Computed values

Crystal; Symmetry; Theory; Remark; Formation energy [eV atom⁻¹]
Mg1 Mn1 Te2; P-3m1; PET-OMat-S (machine-learned potential); not the ground state; -0.46
As2 Ga5 In1 Sb4; P3m1; r2SCAN; -; -0.28
La1 Ni2 Se6 Y1; P4/mmm; PBE; -; -0.79
Ge1 Si3 W2; I4_1md; LDA; -; -0.32
Ge1 O4 Zr1; P-4m2; vdW-DF-cx; -; -2.49
H1 Na1 O6 Ta2; R3; SevenNet-l3i5 (machine-learned potential); -; -2.21
B7 In1 P8; P-6m2; LDA; doubtful: it includes the strain energy of another functional's geometry; 0.28
Ni3Nb2O8; C2/c; PBE+U; -; -2.20
Hf2 O8 Ta1 W1; Cmm2; PBEsol; -; -2.79
Ga1 In1 Se2; R3m; PBE+D3(BJ); -; -0.49
Ge2 Pt3 Si2 Zr1; Pm; PBE; -; -0.50
Ge1 Sc2 Te4; R3m; rVV10; -; -0.84
O9 Sr3 W2; R-3c; LDA; -; -2.98
Au2 Ga3 Ir2 Si3; Pm; r2SCAN; doubtful: it includes the strain energy of another functional's geometry; -0.21
Ge3 O8 Zr1; Pmmm; SevenNet-0 (machine-learned potential); -; -2.00
Co1 Pb1 Th1; P-62m; AM05; doubtful: it includes the strain energy of another functional's geometry; -0.30